Task: estimate the r2SCAN+rVV10 with HSE06 band edges result for a cubic VN(100)/tetragonal InGaP2(001) [zincblende (100)] Schottky contact (remark: this method failed a lab check: a barrier's change between two metals on one substrate).
Answer: n-type Schottky barrier height 0.925 eV and p-type Schottky barrier height 0.856 eV

Q: What does r2SCAN+rVV10 give for monoclinic InNbO4(010) on top of orthorhombic MgTi2O5(110)?
A: The W_sep is 1.43 J/m2, the minimum distance across the interface d_min is 2.03 Å and the interface dipole potential is -0.175 eV.

Q: What does r2SCAN+rVV10 with HSE06 band edges give for an orthorhombic RuAl2(111)/orthorhombic Ca2Ge(100) heterostructure, lattice match 3?
A: The valence-band edge of RuAl2 above that of Ca2Ge is 0.638 eV and the conduction-band edge of RuAl2 above that of Ca2Ge is 0.537 eV.

Q: What does r2SCAN+rVV10 with HSE06 band edges give for a cubic PbTe(110)/rhombohedral SrZrN2(10-14) heterostructure?
A: The valence-band edge of PbTe above that of SrZrN2 is -0.0157 eV and the conduction-band edge of PbTe above that of SrZrN2 is -0.778 eV.

Q: What does r2SCAN+rVV10 with HSE06 band edges give for a cubic SrHg(110)/orthorhombic ZrGeTe4(010) Schottky contact (remark: this method failed a lab check: a barrier's change between two metals on one substrate)?
A: The n-type Schottky barrier height is -0.00254 eV and the p-type Schottky barrier height is 0.641 eV.

Q: What does r2SCAN+rVV10 with HSE06 band edges give for a cubic GaP(110)/orthorhombic GeSe(001) heterostructure?
A: The valence-band edge of GaP above that of GeSe is -0.239 eV and the conduction-band edge of GaP above that of GeSe is 0.642 eV.

Task: estimate the r2SCAN+rVV10 with HSE06 band edges result for the 2D heterostructure HfS2/MoTe2 (remark: this method failed a lab check: barrier for holes).
Answer: valence-band edge of MoTe2 above that of HfS2 1.68 eV

Task: estimate the r2SCAN+rVV10 with HSE06 band edges result for a rhombohedral KErS2(10-14)/hexagonal WSe2(0001) heterostructure (remark: 4f levels left out).
Answer: valence-band edge of KErS2 above that of WSe2 -0.393 eV and conduction-band edge of KErS2 above that of WSe2 1.39 eV